Simulation summary

crystal & symmetry & case & theory & result \\
\hline
BaIn2Sb & P4mm & - & DFT-PBEsol & DOS near EF (about ±0.2 eV) 0.288 states/eV per atom; average band velocity magnitude at EF 5.719 10⁵ m/s; polycrystalline shear modulus in the Voigt-Reuss-Hill approximation 19.70 GPa; Young's modulus E in the Hill approximation 49.19 GPa; second-order elastic constant C11 59.93 GPa; second-order elastic constant C12 22.38 GPa \\
LaYRuPd & F-43m & - & DFT-r2SCAN & DOS near EF (about ±0.2 eV) 0.559 states/eV per atom; average band velocity magnitude at EF 3.910 10⁵ m/s; direction-averaged Drude plasma frequency 3.589 eV; orientationally averaged ρλ figure of merit 16.12 10⁻¹⁶ Ω m² \\
Zr2AgAuZn2 & P-6m2 & at 2.5 GPa & rVV10 & DOS near EF (about ±0.2 eV) 0.557 states/eV per atom \\
NiCo3 & Pmmm & - & DFT-r2SCAN & DOS near EF (about ±0.2 eV) 0.908 states/eV per atom; average band velocity magnitude at EF 3.389 10⁵ m/s; spin polarization ratio near the Fermi energy -72.14 %; max. atomic spin moment ms 1.977 μ_B \\